{"formula": "B2 ScAg", "xc": "DFT-PBEsol", "elastic modulus C44 [GPa]": 49.10, "isotropic Poisson ratio (VRH)": 0.333, "isotropic aggregate V_P [km s⁻¹]": 4.593, "transverse acoustic velocity v_T in polycrystalline form [km s⁻¹]": 2.298, "θ_D from elastic constants [K]": 285.9}
{"formula": "Ag₄In", "sg": "P6̄m2", "xc": "SevenNet-l3i5 (machine-learned potential)", "elastic modulus C44 [GPa]": 13.01}
{"formula": "ordered Ta₀.₄Nb₀.₆N", "sg": "P6̄m2", "xc": "DFT-PBE", "elastic modulus C44 [GPa]": 222.1, "isotropic Poisson ratio (VRH)": 0.217, "isotropic aggregate V_P [km s⁻¹]": 7.604, "transverse acoustic velocity v_T in polycrystalline form [km s⁻¹]": 4.573, "θ_D from elastic constants [K]": 678.3}
{"formula": "YScN₂", "sg": "P4/mmm", "xc": "RPBE", "elastic modulus C44 [GPa]": 138.2}